Computed values

Formula	Case	Theory	Remark	Zr–O bond length [Å]	Zr–N bond length [Å]	d_min(Zr_ads–O_surf) [Å]	Longest Zr–O bond length to the surface [Å]	Vertical offset Δz from the highest non-H atom of the pre-adsorption surface [Å]
hydroxylated monoclinic ZrO2(-111), with 4.5 bridging OH per nm²	Zr atom (in C2H7NOZr; bonded to O and N, and to 3 O of the surface) of the adsorbed product of the step (O)2Zr(NMe2)2* + H2O → (O)2Zr(NMe2)(OH)* + HNMe2 (earlier: Zr(NMe2)4 binds at O-H and loses NMe2 as HNMe2, then the grafted group loses NMe2 as HNMe2 to another O-H), coverage 0.75 per nm²	r²SCAN+rVV10	the product may have lower forms	1.96	2.34	1.90	2.30	0.9